| Formula | Space group | System | Theory | Remark | Result |
|---|---|---|---|---|---|
| sapphire (Al2O3) | - | magnesium-silicon pair (Mg_Al–Si_Al), charge +1, spin 1/2, about C1 symmetry, nucleus: Mg with 6 O at 1.93 to 2.33 Å, part of the defect, 2.33 Å from the atom with the most spin | PBEsol on HSE06 geometries | - | ²⁵Mg quadrupolar coupling constant CQ 8.09 MHz; site spin magnetisation (Voronoi-cell integration) 0.004 electrons |
| 4H-SiC | P63mc, #186 | carbon-magnesium pair (C_Si–Mg_Si), 4H polytype, charge +1, spin 3/2, on the hexagonal site of Si and the quasi-cubic site of Si, about Cs symmetry, nucleus: Mg with 4 C at 2.13 to 2.24 Å, part of the defect, 3.02 Å from the atom with the most spin | DD-PBE0 on HSE06 geometries | the sign means little, as η is near 1 | ²⁵Mg quadrupolar coupling constant CQ 7.10 MHz |
| MgO | Fm-3m, #225 | rhenium atom occupying a magnesium lattice site, charge +2, spin 3/2, about Oh symmetry, nucleus: Mg with 6 O at 2.05 to 2.15 Å, 3.04 Å from the atom with the most spin, mean of 12 alike | DD-PBE0 on HSE06 geometries | - | ²⁵Mg quadrupolar coupling constant CQ -2.17 MHz; site spin magnetisation (Voronoi-cell integration) 0.002 electrons |
| rutile TiO2 | P42/mnm, #136 | magnesium-magnesium pair (Mg_Ti–Mg_Ti), charge -1, spin 1/2, about C1 symmetry, nucleus: Mg with 6 O at 1.98 to 2.25 Å, part of the defect, 2.96 Å from the atom with the most spin | DFT-HSE06 | this charge is never the stable one | ²⁵Mg quadrupolar coupling constant CQ 8.56 MHz; η_EFG 0.74; site spin magnetisation (Voronoi-cell integration) 0.008 electrons; PAW-sphere p spin population of the atom 0.001 electrons; d contribution to the site's PAW-sphere spin magnetisation 0.001 electrons |
| wurtzite AlN | - | magnesium-yttrium pair (Mg_Al–Y_Al), charge +1, spin 1, about C1 symmetry, nucleus: Mg with 4 N at 1.96 to 2.11 Å, part of the defect, 2.1 Å from the atom with the most spin | DFT-HSE06 | - | ²⁵Mg quadrupolar coupling constant CQ -16.6 MHz; η_EFG 0.62; site spin magnetisation (Voronoi-cell integration) 0.034 electrons; s contribution to the site's PAW-sphere spin magnetisation -0.003 electrons; PAW-sphere p spin population of the atom 0.011 electrons; d contribution to the site's PAW-sphere spin magnetisation 0.007 electrons |
| monoclinic HfO2 | - | magnesium-niobium pair (Mg_Hf–Nb_Hf), charge -2, spin 1/2, about C1 symmetry, nucleus: Mg with 6 O at 2.05 to 2.28 Å, part of the defect, 3.78 Å from the atom with the most spin | DFT-HSE06 | - | ²⁵Mg quadrupolar coupling constant CQ -2.61 MHz; η_EFG 0.83; site spin magnetisation (Voronoi-cell integration) 0.002 electrons |
| cubic diamond (C) | - | magnesium-nitrogen pair (Mg_C–N_C), charge +1, spin 1, about C3v symmetry, nucleus: Mg with 1 N at 1.80 Å and 11 C at 1.87 to 2.55 Å, part of the defect, 1.87 Å from the atom with the most spin | PBEsol on HSE06 geometries | - | ²⁵Mg quadrupolar coupling constant CQ -14.5 MHz; site spin magnetisation (Voronoi-cell integration) 0.124 electrons |
| zincblende InP | F-43m, #216 | magnesium-vacancy pair (Mg_In–v_P), charge +1, spin 1/2, about C3v symmetry, nucleus: Mg with 3 P at 2.46 Å, part of the defect, 4.65 Å from the atom with the most spin | PBEsol on HSE06 geometries | this charge is never the stable one | ²⁵Mg quadrupolar coupling constant CQ 22.5 MHz; site spin magnetisation (Voronoi-cell integration) 0.050 electrons |